monoclinic IrSnTe (P21/c, #14) ((001) biaxial strain, ε = -1.5%) was studied in r²SCAN (remark: without LO-TO splitting), where its top optical phonon equals 230 cm-1.
Within r²SCAN, tetragonal ordered Sc0.5Ga0.5N (P4/nmm, #129) (lattice fixed to that of ScAlN2) is found to have a mean distance to the nearest neighbour of 2.044 Å and a mean distance from the Ga site to its 6 nearest neighbours of 2.132 Å.
Within MACE-MPA-0 (machine-learned potential), monoclinic V4Cr3Fe (C2, #5) is found to have a volume of 12.4 Å³/atom.
cubic Be5Co (F-43m, #216) was studied in r²SCAN, where its volume equals 8.0 Å³/atom.